Computed values

[LAK with a full core hole on r2SCAN geometries] a-InGaO (In:Ga = 1:5), O atom (neighbours Ga at 1.86 Å (which has 4 O), Ga at 1.92 Å (5 O), In at 2.05 Å (5 O)), pristine, quenched model 1, 1 eV broadening, energies calibrated against the measured ZnO peak (remark: such values missed their lab check; a learned potential made the glass): onset of the O K-edge absorption (where the cross-section reaches 0.25 Mb) = 531.94 eV, centroid of the O K-edge absorption (over 528 to 548 eV) = 538.91 eV, peak energy of the O K-edge absorption (1st of 4 peaks) = 533.1 eV, peak energy of the O K-edge absorption (2nd of 4 peaks) = 536.0 eV, peak energy of the O K-edge absorption (3rd of 4 peaks) = 537.6 eV, peak energy of the O K-edge absorption (4th of 4 peaks) = 543.6 eV
[r2SCAN with a full core hole] amorphous In-Ga-Zn oxide (In:Ga:Zn = 2:1:1), O atom (neighbours Ga at 1.80 Å (which has 4 O), In at 2.09 Å (6 O), In at 2.19 Å (5 O)), defect-free, quenched sample 7, 1 eV broadening, energy scale calibrated to ZnO's measured peak (remark: such values missed their lab check; a learned potential made the glass): onset of the O K-edge absorption (where the cross-section reaches 0.25 Mb) = 532.07 eV, centroid of the O K-edge absorption (over 528 to 548 eV) = 538.54 eV, peak energy of the O K-edge absorption (1st of 3 peaks) = 533.8 eV, peak energy of the O K-edge absorption (2nd of 3 peaks) = 537.0 eV, peak energy of the O K-edge absorption (3rd of 3 peaks) = 540.4 eV
[r2SCAN with a full core hole] a-GaZnO (Ga:Zn = 1:5), O atom (neighbours Ga at 1.85 Å (which has 4 O), Zn at 1.88 Å (4 O), Zn at 1.91 Å (4 O)), pristine, quenched model 2, 1 eV broadening, energies calibrated against the measured ZnO peak (remark: such values missed their lab check; a learned potential made the glass): onset of the O K-edge absorption (where the cross-section reaches 0.25 Mb) = 532.05 eV, centroid of the O K-edge absorption (over 528 to 548 eV) = 538.76 eV, peak energy of the O K-edge absorption (1st of 2 peaks) = 535.2 eV, peak energy of the O K-edge absorption (2nd of 2 peaks) = 542.7 eV
[r2SCAN with half a core hole] In2O3 with an amorphous structure, O atom (neighbours In at 2.05 Å (which has 6 O), In at 2.13 Å (6 O), In at 2.14 Å (6 O)), pristine, quenched model 6, 1 eV broadening, energies calibrated against the measured ZnO peak (remark: such values missed their lab check; a learned potential made the glass): onset of the O K-edge absorption (where the cross-section reaches 0.25 Mb) = 531.20 eV, centroid of the O K-edge absorption (over 528 to 548 eV) = 538.34 eV, peak energy of the O K-edge absorption (1st of 3 peaks) = 533.3 eV, peak energy of the O K-edge absorption (2nd of 3 peaks) = 536.8 eV, peak energy of the O K-edge absorption (3rd of 3 peaks) = 538.8 eV
[r2SCAN with half a core hole] amorphous In-Zn oxide (In:Zn = 1:5), O atom (neighbours Zn at 1.87 Å (which has 4 O), Zn at 1.89 Å (4 O), Zn at 1.89 Å (4 O)), defect-free, quenched sample 1, rearranged to a lower form, 1 eV broadening, energy scale calibrated to ZnO's measured peak (remark: such values missed their lab check; a learned potential made the glass): onset of the O K-edge absorption (where the cross-section reaches 0.25 Mb) = 531.46 eV, centroid of the O K-edge absorption (over 528 to 548 eV) = 538.99 eV, peak energy of the O K-edge absorption (1st of 4 peaks) = 535.5 eV, peak energy of the O K-edge absorption (2nd of 4 peaks) = 537.7 eV, peak energy of the O K-edge absorption (3rd of 4 peaks) = 542.0 eV, peak energy of the O K-edge absorption (4th of 4 peaks) = 545.2 eV
[r2SCAN with a full core hole] a-InZnO (In:Zn = 2:1), O atom (neighbours Zn at 1.88 Å (which has 5 O), Zn at 1.90 Å (4 O), In at 2.05 Å (5 O)), pristine, quenched model 8, 1 eV broadening, energies calibrated against the measured ZnO peak (remark: such values missed their lab check; a learned potential made the glass): onset of the O K-edge absorption (where the cross-section reaches 0.25 Mb) = 531.28 eV, centroid of the O K-edge absorption (over 528 to 548 eV) = 538.64 eV, peak energy of the O K-edge absorption (1st of 5 peaks) = 533.4 eV, peak energy of the O K-edge absorption (2nd of 5 peaks) = 536.3 eV, peak energy of the O K-edge absorption (3rd of 5 peaks) = 540.8 eV, peak energy of the O K-edge absorption (4th of 5 peaks) = 544.3 eV
[r2SCAN with a full core hole] a-InZnO (In:Zn = 1:2), O atom (neighbours Zn at 1.94 Å (which has 4 O), In at 2.10 Å (5 O), Zn at 2.15 Å (4 O), Zn at 2.18 Å (5 O), Zn at 2.26 Å (5 O)), pristine, quenched model 5, 1 eV broadening, energies calibrated against the measured ZnO peak (remark: such values missed their lab check; a learned potential made the glass): onset of the O K-edge absorption (where the cross-section reaches 0.25 Mb) = 531.85 eV, centroid of the O K-edge absorption (over 528 to 548 eV) = 538.59 eV, peak energy of the O K-edge absorption (1st of 3 peaks) = 534.4 eV, peak energy of the O K-edge absorption (2nd of 3 peaks) = 537.7 eV, peak energy of the O K-edge absorption (3rd of 3 peaks) = 540.1 eV
[LAK with a full core hole on r2SCAN geometries] a-GaZnO (Ga:Zn = 5:1), O atom (neighbours Ga at 1.88 Å (which has 4 O), Ga at 1.88 Å (5 O), Ga at 2.05 Å (6 O)), quench 2, defect-free, rearranged to lower energy, 1 eV broadening, energies calibrated to expt. ZnO peak (remark: such values missed their lab check; a learned potential made the glass): onset of the O K-edge absorption (where the cross-section reaches 0.25 Mb) = 532.55 eV, centroid of the O K-edge absorption (over 528 to 548 eV) = 538.65 eV, peak energy of the O K-edge absorption (1st of 3 peaks) = 536.3 eV, peak energy of the O K-edge absorption (2nd of 3 peaks) = 538.1 eV, peak energy of the O K-edge absorption (3rd of 3 peaks) = 545.1 eV
[r2SCAN with half a core hole] amorphous oxide with a metal composition of In:Ga:Zn = 2:2:1, O atom (neighbours Ga at 1.87 Å (which has 4 O), Zn at 1.97 Å (4 O), Zn at 2.07 Å (5 O), In at 2.36 Å (6 O)), pristine, quenched model 7, 1 eV broadening, energies calibrated against the measured ZnO peak (remark: such values missed their lab check; a learned potential made the glass): onset of the O K-edge absorption (where the cross-section reaches 0.25 Mb) = 532.62 eV, centroid of the O K-edge absorption (over 528 to 548 eV) = 538.60 eV, peak energy of the O K-edge absorption (the only peak) = 537.0 eV
[LAK with a full core hole on r2SCAN geometries] a-GaZnO (Ga:Zn = 1:2), O atom (neighbours Ga at 1.87 Å (which has 4 O), Ga at 1.89 Å (4 O), Zn at 2.08 Å (4 O), Zn at 2.10 Å (4 O)), pristine, quenched model 7, 1 eV broadening, energies calibrated against the measured ZnO peak (remark: such values missed their lab check; a learned potential made the glass): onset of the O K-edge absorption (where the cross-section reaches 0.25 Mb) = 533.00 eV, centroid of the O K-edge absorption (over 528 to 548 eV) = 538.66 eV, peak energy of the O K-edge absorption (1st of 3 peaks) = 535.4 eV, peak energy of the O K-edge absorption (2nd of 3 peaks) = 536.8 eV, peak energy of the O K-edge absorption (3rd of 3 peaks) = 545.2 eV
[r2SCAN with half a core hole] amorphous In-Ga oxide (In:Ga = 2:1), O atom (of a hydroxyl; neighbours In at 2.22 Å (which has 5 O), Ga at 2.22 Å (6 O), In at 2.43 Å (6 O); H at 0.971 Å; 0.97 Å from the defect) at interstitial H (charge +1; as a hydroxyl; nearest metals In at 2.6 Å, Ga at 2.6 Å, In at 2.7 Å, In at 2.8 Å and In at 3.5 Å), 1 eV broadening, energy scale calibrated to ZnO's measured peak (remark: such values missed their lab check; a learned potential made the glass): onset of the O K-edge absorption (where the cross-section reaches 0.25 Mb) = 533.28 eV, centroid of the O K-edge absorption (over 528 to 548 eV) = 539.60 eV, peak energy of the O K-edge absorption (the only peak) = 536.3 eV
[LAK with a full core hole on r2SCAN geometries] amorphous In-Ga-Zn oxide (In:Ga:Zn = 5:1:3), O atom (neighbours Zn at 2.00 Å (which has 4 O), In at 2.18 Å (6 O), In at 2.22 Å (6 O), In at 2.25 Å (5 O)), defect-free, quenched sample 5, 1 eV broadening, energy scale calibrated to ZnO's measured peak (remark: such values missed their lab check; a learned potential made the glass): onset of the O K-edge absorption (where the cross-section reaches 0.25 Mb) = 531.26 eV, centroid of the O K-edge absorption (over 528 to 548 eV) = 538.29 eV, peak energy of the O K-edge absorption (1st of 2 peaks) = 532.7 eV, peak energy of the O K-edge absorption (2nd of 2 peaks) = 538.0 eV
[r2SCAN with a full core hole] amorphous oxide with a metal composition of In:Ga:Zn = 1:2:1, O atom (neighbours Ga at 1.87 Å (which has 5 O), Ga at 1.88 Å (3 O), In at 2.08 Å (5 O); 2.57 Å from the defect) at an O vacancy (charge 0; the missing O was bonded to 1 In and 2 Ga; nearest metals Ga at 1.6 Å, Ga at 1.6 Å, In at 2.9 Å, Ga at 3.1 Å and Zn at 3.1 Å), 1 eV smearing, energy calibration from the experimental ZnO peak position (remark: such values missed their lab check; a learned potential made the glass): onset of the O K-edge absorption (where the cross-section reaches 0.25 Mb) = 532.18 eV, centroid of the O K-edge absorption (over 528 to 548 eV) = 538.53 eV, peak energy of the O K-edge absorption (1st of 3 peaks) = 535.2 eV, peak energy of the O K-edge absorption (2nd of 3 peaks) = 538.0 eV, peak energy of the O K-edge absorption (3rd of 3 peaks) = 545.7 eV
[r2SCAN with a full core hole] amorphous In-Ga-Zn oxide (In:Ga:Zn = 2:1:3), O atom (of a hydroxyl; neighbours Zn at 1.99 Å (which has 4 O), Zn at 2.13 Å (4 O), Zn at 2.16 Å (5 O); H at 0.987 Å; 0.99 Å from the defect) at interstitial H (charge +1; as a hydroxyl; nearest metals Zn at 2.3 Å, Zn at 2.5 Å, Zn at 2.5 Å, Zn at 2.6 Å and Ga at 2.8 Å), 1 eV broadening, energy scale calibrated to ZnO's measured peak (remark: such values missed their lab check; a learned potential made the glass): onset of the O K-edge absorption (where the cross-section reaches 0.25 Mb) = 533.67 eV, centroid of the O K-edge absorption (over 528 to 548 eV) = 539.18 eV, peak energy of the O K-edge absorption (1st of 2 peaks) = 535.9 eV, peak energy of the O K-edge absorption (2nd of 2 peaks) = 539.2 eV
[LAK with a full core hole on r2SCAN geometries] amorphous InGaZnO4 (cooled at 270 K/ps), O atom (neighbours Ga at 1.79 Å (which has 4 O), Zn at 2.01 Å (5 O), In at 2.06 Å (6 O)), defect-free, quenched sample 8, 1 eV broadening, energy scale calibrated to ZnO's measured peak (remark: such values missed their lab check; a learned potential made the glass): onset of the O K-edge absorption (where the cross-section reaches 0.25 Mb) = 531.69 eV, centroid of the O K-edge absorption (over 528 to 548 eV) = 538.57 eV, peak energy of the O K-edge absorption (1st of 3 peaks) = 534.1 eV, peak energy of the O K-edge absorption (2nd of 3 peaks) = 539.6 eV, peak energy of the O K-edge absorption (3rd of 3 peaks) = 542.0 eV
[LAK with a full core hole on r2SCAN geometries] amorphous In-Zn oxide (In:Zn = 5:1), O atom (neighbours Zn at 2.05 Å (which has 5 O), In at 2.12 Å (6 O), In at 2.20 Å (6 O), In at 2.28 Å (6 O)), defect-free, quenched sample 1, 1 eV broadening, energy scale calibrated to ZnO's measured peak (remark: such values missed their lab check; a learned potential made the glass): onset of the O K-edge absorption (where the cross-section reaches 0.25 Mb) = 531.50 eV, centroid of the O K-edge absorption (over 528 to 548 eV) = 538.08 eV, peak energy of the O K-edge absorption (1st of 3 peaks) = 533.0 eV, peak energy of the O K-edge absorption (2nd of 3 peaks) = 534.4 eV, peak energy of the O K-edge absorption (3rd of 3 peaks) = 537.5 eV
[r2SCAN with half a core hole] amorphous oxide with a metal composition of In:Ga:Zn = 4:1:1, O atom (neighbours In at 2.19 Å (which has 5 O), In at 2.25 Å (5 O), In at 2.29 Å (5 O), In at 2.32 Å (6 O); 1.68 Å from the defect) at an O vacancy (charge +2; the missing O was bonded to 4 In; nearest metals In at 2.0 Å, In at 2.3 Å, In at 2.5 Å, In at 2.6 Å and In at 3.1 Å), 1 eV smearing, energy calibration from the experimental ZnO peak position (remark: such values missed their lab check; a learned potential made the glass; includes a lasting rearrangement of the glass): onset of the O K-edge absorption (where the cross-section reaches 0.25 Mb) = 531.08 eV, centroid of the O K-edge absorption (over 528 to 548 eV) = 537.96 eV, peak energy of the O K-edge absorption (1st of 3 peaks) = 533.5 eV, peak energy of the O K-edge absorption (2nd of 3 peaks) = 538.5 eV, peak energy of the O K-edge absorption (3rd of 3 peaks) = 543.3 eV
[r2SCAN with half a core hole] amorphous In-Ga oxide (In:Ga = 1:1), O atom (neighbours Ga at 1.86 Å (which has 4 O), Ga at 1.90 Å (5 O), In at 2.10 Å (6 O)), defect-free, quenched sample 7, 1 eV broadening, energy scale calibrated to ZnO's measured peak (remark: such values missed their lab check; a learned potential made the glass): onset of the O K-edge absorption (where the cross-section reaches 0.25 Mb) = 532.50 eV, centroid of the O K-edge absorption (over 528 to 548 eV) = 539.42 eV, peak energy of the O K-edge absorption (1st of 2 peaks) = 534.5 eV, peak energy of the O K-edge absorption (2nd of 2 peaks) = 539.0 eV
[r2SCAN with a full core hole] amorphous Ga2O3, O atom (neighbours Ga at 1.84 Å (which has 4 O), Ga at 1.99 Å (4 O), Ga at 2.03 Å (5 O)), defect-free, quenched sample 5, 1 eV broadening, energy scale calibrated to ZnO's measured peak (remark: such values missed their lab check; a learned potential made the glass): onset of the O K-edge absorption (where the cross-section reaches 0.25 Mb) = 532.21 eV, centroid of the O K-edge absorption (over 528 to 548 eV) = 538.44 eV, peak energy of the O K-edge absorption (1st of 2 peaks) = 533.8 eV, peak energy of the O K-edge absorption (2nd of 2 peaks) = 538.8 eV
[LAK with a full core hole on r2SCAN geometries] a-InGaO (In:Ga = 3:1), O atom (neighbours Ga at 1.93 Å (which has 6 O), Ga at 1.98 Å (5 O), In at 2.24 Å (6 O), In at 2.27 Å (6 O)), pristine, quenched model 8, 1 eV broadening, energies calibrated against the measured ZnO peak (remark: such values missed their lab check; a learned potential made the glass): onset of the O K-edge absorption (where the cross-section reaches 0.25 Mb) = 532.48 eV, centroid of the O K-edge absorption (over 528 to 548 eV) = 538.91 eV, peak energy of the O K-edge absorption (1st of 3 peaks) = 534.4 eV, peak energy of the O K-edge absorption (2nd of 3 peaks) = 539.3 eV, peak energy of the O K-edge absorption (3rd of 3 peaks) = 541.1 eV
[LAK with a full core hole on r2SCAN geometries] amorphous oxide with a metal composition of In:Ga:Zn = 2:3:1, O atom (neighbours Ga at 1.85 Å (which has 4 O), Ga at 2.00 Å (5 O), In at 2.10 Å (6 O)), pristine, quenched model 8, 1 eV broadening, energies calibrated against the measured ZnO peak (remark: such values missed their lab check; a learned potential made the glass): onset of the O K-edge absorption (where the cross-section reaches 0.25 Mb) = 532.01 eV, centroid of the O K-edge absorption (over 528 to 548 eV) = 538.79 eV, peak energy of the O K-edge absorption (1st of 2 peaks) = 534.4 eV, peak energy of the O K-edge absorption (2nd of 2 peaks) = 541.0 eV
[r2SCAN with a full core hole] amorphous oxide with a metal composition of In:Ga:Zn = 2:1:2, O atom (neighbours Zn at 1.99 Å (which has 4 O), In at 2.18 Å (4 O), In at 2.24 Å (5 O), In at 2.31 Å (6 O)), pristine, quenched model 6, 1 eV broadening, energies calibrated against the measured ZnO peak (remark: such values missed their lab check; a learned potential made the glass): onset of the O K-edge absorption (where the cross-section reaches 0.25 Mb) = 531.77 eV, centroid of the O K-edge absorption (over 528 to 548 eV) = 537.99 eV, peak energy of the O K-edge absorption (1st of 2 peaks) = 533.3 eV, peak energy of the O K-edge absorption (2nd of 2 peaks) = 536.0 eV
[r2SCAN with half a core hole] amorphous In-Ga-Zn oxide (In:Ga:Zn = 10:1:1), O atom (neighbours In at 2.09 Å (which has 5 O), In at 2.22 Å (6 O), In at 2.24 Å (6 O), In at 2.25 Å (6 O)), defect-free, quenched sample 5, 1 eV broadening, energy scale calibrated to ZnO's measured peak (remark: such values missed their lab check; a learned potential made the glass): onset of the O K-edge absorption (where the cross-section reaches 0.25 Mb) = 531.57 eV, centroid of the O K-edge absorption (over 528 to 548 eV) = 538.21 eV, peak energy of the O K-edge absorption (1st of 2 peaks) = 533.7 eV, peak energy of the O K-edge absorption (2nd of 2 peaks) = 538.7 eV
[r2SCAN with a full core hole] a-InZnO (In:Zn = 1:1), O atom (neighbours In at 2.08 Å (which has 5 O), In at 2.12 Å (6 O), In at 2.12 Å (6 O)), pristine, quenched model 5, 1 eV broadening, energies calibrated against the measured ZnO peak (remark: such values missed their lab check; a learned potential made the glass): onset of the O K-edge absorption (where the cross-section reaches 0.25 Mb) = 531.20 eV, centroid of the O K-edge absorption (over 528 to 548 eV) = 537.81 eV, peak energy of the O K-edge absorption (1st of 2 peaks) = 533.2 eV, peak energy of the O K-edge absorption (2nd of 2 peaks) = 537.1 eV
[LAK with a full core hole on r2SCAN geometries] amorphous oxide with a metal composition of In:Ga:Zn = 1:4:1, O atom (of a hydroxyl; neighbours Zn at 2.01 Å (which has 4 O), In at 2.27 Å (5 O), In at 2.62 Å (7 O); H at 0.970 Å; 0.97 Å from the defect) at interstitial H (charge +1; as a hydroxyl; nearest metals Zn at 2.4 Å, In at 2.7 Å, In at 2.8 Å, Zn at 2.9 Å and Ga at 3.2 Å), 1 eV smearing, energy calibration from the experimental ZnO peak position (remark: such values missed their lab check; a learned potential made the glass): onset of the O K-edge absorption (where the cross-section reaches 0.25 Mb) = 533.05 eV, centroid of the O K-edge absorption (over 528 to 548 eV) = 538.81 eV, peak energy of the O K-edge absorption (1st of 2 peaks) = 535.3 eV, peak energy of the O K-edge absorption (2nd of 2 peaks) = 538.9 eV
[LAK with a full core hole on r2SCAN geometries] amorphous In-Ga-Zn oxide (In:Ga:Zn = 3:2:1), O atom (neighbours In at 2.11 Å (which has 6 O), In at 2.16 Å (6 O), In at 2.21 Å (6 O), Zn at 2.22 Å (5 O)), defect-free, quenched sample 6, 1 eV broadening, energy scale calibrated to ZnO's measured peak (remark: such values missed their lab check; a learned potential made the glass): onset of the O K-edge absorption (where the cross-section reaches 0.25 Mb) = 531.39 eV, centroid of the O K-edge absorption (over 528 to 548 eV) = 538.26 eV, peak energy of the O K-edge absorption (1st of 4 peaks) = 532.9 eV, peak energy of the O K-edge absorption (2nd of 4 peaks) = 536.1 eV, peak energy of the O K-edge absorption (3rd of 4 peaks) = 538.1 eV, peak energy of the O K-edge absorption (4th of 4 peaks) = 540.5 eV
[r2SCAN with half a core hole] amorphous oxide with a metal composition of In:Ga:Zn = 1:1:2, O atom (neighbours Ga at 1.81 Å (which has 4 O), Zn at 1.96 Å (4 O), In at 2.02 Å (5 O)), pristine, quenched model 8, 1 eV broadening, energies calibrated against the measured ZnO peak (remark: such values missed their lab check; a learned potential made the glass): onset of the O K-edge absorption (where the cross-section reaches 0.25 Mb) = 531.92 eV, centroid of the O K-edge absorption (over 528 to 548 eV) = 538.91 eV, peak energy of the O K-edge absorption (1st of 2 peaks) = 533.1 eV, peak energy of the O K-edge absorption (2nd of 2 peaks) = 537.7 eV
[r2SCAN with half a core hole] a-InGaO (In:Ga = 1:2), O atom (neighbours Ga at 1.82 Å (which has 4 O), In at 2.21 Å (7 O), In at 2.22 Å (5 O); 2.97 Å from the defect) at an O vacancy (charge 0; the missing O was bonded to 1 In and 2 Ga; nearest metals In at 1.7 Å, Ga at 1.8 Å, Ga at 2.8 Å, Ga at 3.1 Å and In at 3.3 Å), 1 eV smearing, energy calibration from the experimental ZnO peak position (remark: such values missed their lab check; a learned potential made the glass; includes a lasting rearrangement of the glass): onset of the O K-edge absorption (where the cross-section reaches 0.25 Mb) = 531.61 eV, centroid of the O K-edge absorption (over 528 to 548 eV) = 538.64 eV, peak energy of the O K-edge absorption (1st of 6 peaks) = 533.3 eV, peak energy of the O K-edge absorption (2nd of 6 peaks) = 535.1 eV, peak energy of the O K-edge absorption (3rd of 6 peaks) = 536.9 eV, peak energy of the O K-edge absorption (4th of 6 peaks) = 540.0 eV
[r2SCAN with a full core hole] amorphous In-Zn oxide (In:Zn = 1:3), O atom (neighbours Zn at 1.95 Å (which has 4 O), Zn at 2.01 Å (4 O), Zn at 2.02 Å (4 O), In at 2.28 Å (6 O)), defect-free, quenched sample 5, 1 eV broadening, energy scale calibrated to ZnO's measured peak (remark: such values missed their lab check; a learned potential made the glass): onset of the O K-edge absorption (where the cross-section reaches 0.25 Mb) = 531.94 eV, centroid of the O K-edge absorption (over 528 to 548 eV) = 538.45 eV, peak energy of the O K-edge absorption (1st of 3 peaks) = 534.1 eV, peak energy of the O K-edge absorption (2nd of 3 peaks) = 537.6 eV, peak energy of the O K-edge absorption (3rd of 3 peaks) = 546.4 eV
[LAK with a full core hole on r2SCAN geometries] amorphous In-Ga-Zn oxide (In:Ga:Zn = 1:3:6), O atom (neighbours Ga at 1.83 Å (which has 4 O), Ga at 1.89 Å (4 O), In at 2.25 Å (6 O)), defect-free, quenched sample 5, 1 eV broadening, energy scale calibrated to ZnO's measured peak (remark: such values missed their lab check; a learned potential made the glass): onset of the O K-edge absorption (where the cross-section reaches 0.25 Mb) = 532.48 eV, centroid of the O K-edge absorption (over 528 to 548 eV) = 538.50 eV, peak energy of the O K-edge absorption (1st of 2 peaks) = 534.3 eV, peak energy of the O K-edge absorption (2nd of 2 peaks) = 545.5 eV
[r2SCAN with a full core hole] a-GaZnO (Ga:Zn = 2:1), O atom (neighbours Ga at 1.87 Å (which has 4 O), Ga at 1.89 Å (4 O), Ga at 1.92 Å (5 O)), pristine, quenched model 6, 1 eV broadening, energies calibrated against the measured ZnO peak (remark: such values missed their lab check; a learned potential made the glass): onset of the O K-edge absorption (where the cross-section reaches 0.25 Mb) = 532.93 eV, centroid of the O K-edge absorption (over 528 to 548 eV) = 538.71 eV, peak energy of the O K-edge absorption (1st of 2 peaks) = 534.6 eV, peak energy of the O K-edge absorption (2nd of 2 peaks) = 538.9 eV
[LAK with a full core hole on r2SCAN geometries] amorphous oxide with a metal composition of In:Ga:Zn = 1:3:2, O atom (neighbours Ga at 1.79 Å (which has 4 O), Ga at 1.86 Å (4 O), Ga at 2.02 Å (5 O)), pristine, quenched model 6, 1 eV broadening, energies calibrated against the measured ZnO peak (remark: such values missed their lab check; a learned potential made the glass): onset of the O K-edge absorption (where the cross-section reaches 0.25 Mb) = 532.86 eV, centroid of the O K-edge absorption (over 528 to 548 eV) = 538.79 eV, peak energy of the O K-edge absorption (1st of 3 peaks) = 535.0 eV, peak energy of the O K-edge absorption (2nd of 3 peaks) = 538.8 eV, peak energy of the O K-edge absorption (3rd of 3 peaks) = 540.9 eV